First-principles data

Calculations on YTaMo₂W₂ (Imm2) with r²SCAN (remark: doubtful: it includes the strain energy of another functional's geometry) yield a formation energy referenced to the F4̄3m phases of YTaW₄ and YTaMo₄ of 4.557 meV per atom.